Relaxed structures from a DFT study of these cases:
- a bilayer of MoSSe (S-Mo-Se from the bottom) on MoSSe (Se-Mo-S from the bottom) in AbA BcB stacking; at -4% biaxial strain, sites lettered from the bottom, anions in capitals
- a bilayer of MoSSe (S-Mo-Se from the bottom) on MoSSe (Se-Mo-S from the bottom) midway between AbA BcB and AbA CaC stacking; at -4% biaxial strain, sites lettered from the bottom, anions in capitals
- a bilayer of MoSSe (S-Mo-Se from the bottom) on MoSSe (Se-Mo-S from the bottom) in AbA AbA stacking; at -4% biaxial strain, sites lettered from the bottom, anions in capitals
- a bilayer of MoSSe (S-Mo-Se from the bottom) on MoSSe (Se-Mo-S from the bottom) sliding from AbA BcB to AbA CaC stacking; at -4% biaxial strain, sites lettered from the bottom, anions in capitals
- a bilayer of MoSSe (S-Mo-Se from the bottom) on MoSSe (Se-Mo-S from the bottom) with its upper layer shifted 1/6 of the cell's long diagonal from AbA AbA stacking; at -4% biaxial strain, sites lettered from the bottom, anions in capitals
- a bilayer of MoSSe (S-Mo-Se from the bottom) on MoSSe (Se-Mo-S from the bottom) with its upper layer shifted 5/12 of the cell's long diagonal from AbA AbA stacking; at -4% biaxial strain, sites lettered from the bottom, anions in capitals

They can include metastable forms, forms that only their symmetry keeps from distorting, and reference structures, such as a clean host or a free molecule. Many lattices were held, and may come from another functional.

A free-standing sheet (2 Mo, 2 S and 2 Se atoms), relaxed in r2SCAN+rVV10:
6
Lattice="2.69 -1.5531 0 2.69 1.5531 0 0 0 24" pbc="T T F"
Se 0 0 6.838
Mo 1.793 0 8.581
S 0 0 10.151
S 0 0 13.849
Mo 1.793 0 15.419
Se 0 0 17.162

A free-standing sheet (2 Mo, 2 S and 2 Se atoms), relaxed in r2SCAN+rVV10 with the layers' lateral shift held:
6
Lattice="2.69 -1.5531 0 2.69 1.5531 0 0 0 24" pbc="T T F"
Se 0.003 0 6.959
Mo 1.793 0 8.702
S 5.377 0 10.272
S 0.899 0 13.728
Mo 2.69 0 15.298
Se 0.894 0 17.041

A free-standing sheet (2 Mo, 2 S and 2 Se atoms), relaxed in r2SCAN+rVV10:
6
Lattice="2.69 -1.5531 0 2.69 1.5531 0 0 0 24" pbc="T T F"
Se 0 0 7.123
Mo 1.793 0 8.866
S 0 0 10.436
S 1.793 0 13.564
Mo 3.587 0 15.134
Se 1.793 0 16.877

A free-standing sheet (2 Mo, 2 S and 2 Se atoms), relaxed in r2SCAN+rVV10 with the layers' lateral shift held:
6
Lattice="2.69 -1.5531 0 2.69 1.5531 0 0 0 24" pbc="T T F"
Se 5.379 0 7.097
Mo 1.793 0 8.84
S 0.001 0 10.41
S 2.241 0 13.59
Mo 4.035 0 15.16
Se 2.242 0 16.903

A free-standing sheet (2 Mo, 2 S and 2 Se atoms), relaxed in r2SCAN+rVV10 with the layers' lateral shift held:
6
Lattice="2.69 -1.5531 0 2.69 1.5531 0 0 0 24" pbc="T T F"
Se -0.001 0 7.07
Mo 1.793 0 8.813
S 0 0 10.383
S 2.69 0 13.617
Mo 4.483 0 15.187
Se 2.689 0 16.93

A free-standing sheet (2 Mo, 2 S and 2 Se atoms), relaxed in rev-vdW-DF2:
6
Lattice="2.6835 -1.5493 0 2.6835 1.5493 0 0 0 24" pbc="T T F"
Se 0 0 6.841
Mo 1.789 0 8.603
S 0 0 10.187
S 0 0 13.813
Mo 1.789 0 15.397
Se 0 0 17.159

A free-standing sheet (2 Mo, 2 S and 2 Se atoms), relaxed in rev-vdW-DF2 with the layers' lateral shift held:
6
Lattice="2.6835 -1.5493 0 2.6835 1.5493 0 0 0 24" pbc="T T F"
Se 0.003 0 6.959
Mo 1.789 0 8.721
S 5.364 0 10.306
S 0.897 0 13.695
Mo 2.683 0 15.279
Se 0.892 0 17.041

A free-standing sheet (2 Mo, 2 S and 2 Se atoms), relaxed in rev-vdW-DF2:
6
Lattice="2.6835 -1.5493 0 2.6835 1.5493 0 0 0 24" pbc="T T F"
Se 0 0 7.133
Mo 1.789 0 8.895
S 0 0 10.479
S 1.789 0 13.521
Mo 3.578 0 15.105
Se 1.789 0 16.867

A free-standing sheet (2 Mo, 2 S and 2 Se atoms), relaxed in rev-vdW-DF2 with the layers' lateral shift held:
6
Lattice="2.6835 -1.5493 0 2.6835 1.5493 0 0 0 24" pbc="T T F"
Se 5.365 0 7.102
Mo 1.789 0 8.864
S 0.002 0 10.449
S 2.235 0 13.552
Mo 4.025 0 15.135
Se 2.237 0 16.898

A free-standing sheet (2 Mo, 2 S and 2 Se atoms), relaxed in rev-vdW-DF2 with the layers' lateral shift held:
6
Lattice="2.6835 -1.5493 0 2.6835 1.5493 0 0 0 24" pbc="T T F"
Se 5.366 0 7.077
Mo 1.789 0 8.839
S 0 0 10.423
S 2.684 0 13.577
Mo 4.473 0 15.161
Se 2.683 0 16.923

A free-standing sheet (2 Mo, 2 S and 2 Se atoms), relaxed in optB86b-vdW:
6
Lattice="2.6815 -1.5482 0 2.6815 1.5482 0 0 0 24" pbc="T T F"
Se 0 0 6.836
Mo 1.788 0 8.599
S 0 0 10.183
S 0 0 13.817
Mo 1.788 0 15.401
Se 0 0 17.164

A free-standing sheet (2 Mo, 2 S and 2 Se atoms), relaxed in optB86b-vdW with the layers' lateral shift held:
6
Lattice="2.6815 -1.5482 0 2.6815 1.5482 0 0 0 24" pbc="T T F"
Se 0.003 0 6.95
Mo 1.788 0 8.713
S 5.36 0 10.298
S 0.897 0 13.702
Mo 2.681 0 15.287
Se 0.891 0 17.05

A free-standing sheet (2 Mo, 2 S and 2 Se atoms), relaxed in optB86b-vdW:
6
Lattice="2.6815 -1.5482 0 2.6815 1.5482 0 0 0 24" pbc="T T F"
Se 0 0 7.122
Mo 1.788 0 8.885
S 0 0 10.47
S 1.788 0 13.53
Mo 3.575 0 15.115
Se 1.788 0 16.878

A free-standing sheet (2 Mo, 2 S and 2 Se atoms), relaxed in optB86b-vdW with the layers' lateral shift held:
6
Lattice="2.6815 -1.5482 0 2.6815 1.5482 0 0 0 24" pbc="T T F"
Se 5.361 0 7.092
Mo 1.788 0 8.855
S 0.001 0 10.439
S 2.234 0 13.561
Mo 4.022 0 15.145
Se 2.235 0 16.908

A free-standing sheet (2 Mo, 2 S and 2 Se atoms), relaxed in optB86b-vdW with the layers' lateral shift held:
6
Lattice="2.6815 -1.5482 0 2.6815 1.5482 0 0 0 24" pbc="T T F"
Se 5.362 0 7.065
Mo 1.788 0 8.829
S 0 0 10.413
S 2.682 0 13.587
Mo 4.469 0 15.171
Se 2.681 0 16.935

A free-standing sheet (2 Mo, 2 S and 2 Se atoms), relaxed in LDA:
6
Lattice="2.6451 -1.5271 0 2.6451 1.5271 0 0 0 24" pbc="T T F"
Se 0 0 6.853
Mo 1.763 0 8.601
S 0 0 10.172
S 0 0 13.828
Mo 1.763 0 15.399
Se 0 0 17.147

A free-standing sheet (2 Mo, 2 S and 2 Se atoms), relaxed in LDA with the layers' lateral shift held:
6
Lattice="2.6451 -1.5271 0 2.6451 1.5271 0 0 0 24" pbc="T T F"
Se 0.002 0 6.993
Mo 1.763 0 8.741
S 5.288 0 10.313
S 0.884 0 13.687
Mo 2.645 0 15.258
Se 0.88 0 17.007

A free-standing sheet (2 Mo, 2 S and 2 Se atoms), relaxed in LDA:
6
Lattice="2.6451 -1.5271 0 2.6451 1.5271 0 0 0 24" pbc="T T F"
Se 0 0 7.221
Mo 1.763 0 8.968
S 0 0 10.54
S 1.763 0 13.46
Mo 3.527 0 15.031
Se 1.763 0 16.78

A free-standing sheet (2 Mo, 2 S and 2 Se atoms), relaxed in LDA with the layers' lateral shift held:
6
Lattice="2.6451 -1.5271 0 2.6451 1.5271 0 0 0 24" pbc="T T F"
Se 5.288 0 7.177
Mo 1.763 0 8.925
S 0.002 0 10.497
S 2.203 0 13.503
Mo 3.968 0 15.074
Se 2.205 0 16.823

A free-standing sheet (2 Mo, 2 S and 2 Se atoms), relaxed in LDA with the layers' lateral shift held:
6
Lattice="2.6451 -1.5271 0 2.6451 1.5271 0 0 0 24" pbc="T T F"
Se 5.289 0 7.145
Mo 1.763 0 8.894
S 0.001 0 10.465
S 2.646 0 13.535
Mo 4.409 0 15.106
Se 2.644 0 16.855

A free-standing sheet (2 Mo, 2 S and 2 Se atoms), relaxed in r2SCAN+rVV10 with the layers' lateral shift held:
6
Lattice="2.69 -1.5531 0 2.69 1.5531 0 0 0 24" pbc="T T F"
Se 2.69 1.55 7.029
Mo 1.793 0 8.772
S 2.69 -1.55 10.342
S 2.69 0.385 13.658
Mo 4.483 0.389 15.228
Se 2.69 0.391 16.971
